Computed values

r²SCAN gives Sc6Zn5In [Immm, orthorhombic] a number of electrons in occupied 3d states per Sc atom of 2.1, a normalized first moment of the occupied Sc 3d projected density of states about E_F of -1.59 eV, a number of electrons in occupied 3d states per Zn atom of 9.9, a normalized first moment of the occupied Zn 3d projected density of states about E_F of -7.26 eV, a number of electrons in occupied 5s states per In atom of 1.3 and a normalized first moment of the occupied In 5s projected density of states about E_F of -6.12 eV.
r²SCAN gives Hf2Co2Pt [P4/mbm, tetragonal] a number of electrons in occupied 5d states per Hf atom of 3.1, a normalized first moment of the occupied Hf 5d projected density of states about E_F of -2.76 eV, a number of electrons in occupied 3d states per Co atom of 7.8, a normalized first moment of the occupied Co 3d projected density of states about E_F of -2.19 eV, a number of electrons in occupied 5d states per Pt atom of 8.9 and a normalized first moment of the occupied Pt 5d projected density of states about E_F of -3.61 eV.
r²SCAN gives LaScGe [I4/mmm, tetragonal] a number of electrons in occupied 4s states per Ge atom of 1.4, a normalized first moment of the occupied Ge 4s projected density of states about E_F of -8.13 eV, a number of electrons in occupied 4p states per Ge atom of 3.2 and a normalized first moment of the occupied Ge 4p projected density of states about E_F of -1.93 eV.
r²SCAN predicts that Sr11Zn4In9 [Cmmm, orthorhombic] has a number of electrons in occupied 3d states per Zn atom of 10, a normalized first moment of the occupied Zn 3d projected density of states about E_F of -7.44 eV, a number of electrons in occupied 5s states per In atom of 1.6, a normalized first moment of the occupied In 5s projected density of states about E_F of -5.12 eV, a number of electrons in occupied 5p states per In atom of 2.9 and a normalized first moment of the occupied In 5p projected density of states about E_F of -1.38 eV.
r2SCAN+rVV10 predicts that CuScTe2 [P2/m, monoclinic] has a number of electrons in occupied 3d states per Cu atom of 9.8, a normalized first moment of the occupied Cu 3d projected density of states about E_F of -3.00 eV, a number of electrons in occupied 3d states per Sc atom of 1.8, a normalized first moment of the occupied Sc 3d projected density of states about E_F of -2.90 eV, a number of electrons in occupied 5s states per Te atom of 1.8 and a normalized first moment of the occupied Te 5s projected density of states about E_F of -11.86 eV.
r²SCAN gives YCuW2O8 [P2/c, monoclinic] a number of electrons in occupied 2p states per O atom of 4.9 and an oxygen 2p band centre (filled states only, valence band top at zero) of -5.12 eV.
r²SCAN gives MgZr2Cu3 [P-3m1] a number of electrons in occupied 4d states per Zr atom of 3.4, a normalized first moment of the occupied Zr 4d projected density of states about E_F of -2.02 eV, a number of electrons in occupied 3d states per Cu atom of 9.7 and a normalized first moment of the occupied Cu 3d projected density of states about E_F of -3.31 eV.
r²SCAN gives MnCo2As [Fm-3m, cubic] a number of electrons in occupied 3d states per Mn atom of 5.7, a normalized first moment of the occupied Mn 3d projected density of states about E_F of -2.65 eV, a number of electrons in occupied 3d states per Co atom of 7.9, a normalized first moment of the occupied Co 3d projected density of states about E_F of -2.33 eV, a number of electrons in occupied 4s states per As atom of 1.6 and a normalized first moment of the occupied As 4s projected density of states about E_F of -13.01 eV.
r²SCAN predicts that Y2Au3Ga5 [P-4m2] has a number of electrons in occupied 4d states per Y atom of 2.0, a normalized first moment of the occupied Y 4d projected density of states about E_F of -2.47 eV, a number of electrons in occupied 5d states per Au atom of 9.5, a normalized first moment of the occupied Au 5d projected density of states about E_F of -5.49 eV, a number of electrons in occupied 4s states per Ga atom of 1.1 and a normalized first moment of the occupied Ga 4s projected density of states about E_F of -6.97 eV.
r²SCAN gives Ti2VCuN [P4/mmm, tetragonal] a number of electrons in occupied 3d states per Ti atom of 2.8, a normalized first moment of the occupied Ti 3d projected density of states about E_F of -2.04 eV, a number of electrons in occupied 3d states per V atom of 3.8, a normalized first moment of the occupied V 3d projected density of states about E_F of -1.80 eV, a number of electrons in occupied 3d states per Cu atom of 9.6 and a normalized first moment of the occupied Cu 3d projected density of states about E_F of -3.18 eV.
r2SCAN+U predicts that Rb2Cu(CO3)2 [C2/m] has a number of electrons in occupied 2p states per O atom of 4.8 and an oxygen 2p band centre (filled states only, valence band top at zero) of -3.21 eV.
r²SCAN predicts that CeRu4Sn6 [I-42m, tetragonal] has a number of electrons in occupied 5d states per Ce atom of 2.2, a normalized first moment of the occupied Ce 5d projected density of states about E_F of -2.37 eV, a number of electrons in occupied 4f states per Ce atom of 1.1, a normalized first moment of the occupied Ce 4f projected density of states about E_F of -0.50 eV, a number of electrons in occupied 4d states per Ru atom of 7.6 and a normalized first moment of the occupied Ru 4d projected density of states about E_F of -1.97 eV.